Ba2Cl6Sr (P-3m1)
functional: DD-r2SCANH with spin-orbit coupling
difference between the lowest direct and fundamental band gaps (E_dir − Eg) in DD-r2SCANH: 0.06 eV

BrFHg (Pnma)
functional: DFT-r2SCAN
atomic volume: 24.8 Å³/atom

MgO4S (Pc)
functional: DFT-PBE
calculated density: 1.88 g/cm³
energy relative to the most stable decomposition products: 10 meV per atom
atomization energy per atom: 4.75 eV per atom
expt.: MgO4S (orthorhombic): density = 2.93 g/cm³; MgO4S (phase not stated): cohesive energy = 2708.1 kJ/mol, or 4.6779 eV per atom (298.15 K, atomisation enthalpy at 298 K)

Mn2O4Si (I-42m)
functional: r2SCAN+U
largest site-resolved magnetic moment: 4.10 μ_B
Js: 0.00 T
magnetic energy difference ΔE = E_other − EFM (lowest-energy other order): -50.9 meV per magnetic atom
expt.: Mn2O4Si (tephroite, Pnma): ordered moment = 4.33 μB (single crystal, for Mn, 20 K, M2 site, antiferromagnetic component, in applied magnetic field, polarized neutron diffraction)